{"compound": "Bi1 Ir1 O6 Rh1", "space_group": "P42nm, No. 102", "method": "DFT (r2SCAN)", "zz component of the Ir electric-field-gradient tensor in its principal axis system [×10²¹ V/m²]": -14.7, "Ir quadrupolar asymmetry parameter ηQ": 0.70, "Ir quadrupolar coupling magnitude [MHz]": 290, "highest Ir NQR frequency [MHz]": 156}